| formula | space group | case | method | remark | result |
|---|---|---|---|---|---|
| AgCuAl2Te4 | I-4 | - | r²SCAN | - | D_calc 5.26 g/cm3; decomposition energy ΔE_d (compound minus competing phases) 7 meV per atom; atomization energy per atom 3.30 eV per atom |
| Fe5Ni6Ge | Immm | - | r²SCAN | - | mean formation energy of a set of vacancies 1.38 eV |
| ordered In0.125Ga0.875N | Cm | - | r²SCAN+rVV10 | - | net magnetization 0.0 Bohr magnetons per atom |
| Ba3Mo2O9 | R-3c | Fe_i | the study of a defect (r²SCAN, against HSE06's band edges) | - | E_form (mid-gap Fermi level, growth conditions favoring the defect) 1.05 eV; midgap interstitial formation energy E_form relative to the elemental phase 1.05 eV |
| (010)-oriented Hg3SeS2 surface | Cc | - | r²SCAN | - | ionization potential 5.7 eV |
| CaPd2Pt3 | P6/mmm | - | r²SCAN | - | ΔE_f -0.5 eV per atom |
| CdAsP | I212121 | - | a search for surface states (r²SCAN) | may differ on a face or cut of like energy | computed intrusion of empty surface bands into the bulk gap 0.28 eV; computed extent of occupied surface states into the band gap 0.24 eV; computed combined extension of occupied and unoccupied surface states into the gap 0.51 eV |
| Hf2Al3 | Fdd2 | - | r²SCAN | - | ΔE_f -0.5 eV per atom |
| (0001)-oriented SrPd6Ga4 surface | P-6m2 | sites: 1 | RPA, on RPBE's structures | - | E_ads(O) from the RPA -0.85 eV; CO adsorption energy E_ads calculated within the random-phase approximation (RPA) -0.94 eV; ΔE_O* − ΔE_CO* at the RPA level 0.09 eV |
| (010)-oriented Ti8C4O3 surface | C2/m | - | r²SCAN | - | surface energy per unit area 1.7 J/m² |
| Mn2V3O8 | Pca21 | neutral Vac_O | r²SCAN+U | - | net magnetic moment of the vacancy supercell relative to the pristine supercell 2 μB |
| Cu2CdSnTeS3 | Cm | - | the study of doping limits (r²SCAN, against HSE06's band edges) | - | n-type dopability limit below the conduction-band minimum (CBM) 0.16 eV; p-type doping limit above the VBM 0.15 eV |
| Cd16FeSi15N32 | P1 | - | r²SCAN | - | volume 12 Å³/atom |
| CsCdP | P4/nmm | - | r²SCAN+rVV10 | - | volume 29 Å³/atom |
| Dy5Zn3 | P4/mmm | (001) surface | r²SCAN | - | surface energy per unit area 1.0 J/m² |
| MoSeS | P-3m1 | - | optB86b-vdW | - | D_calc 5.96 g/cm3; decomposition energy ΔE_d (compound minus competing phases) 10 meV per atom |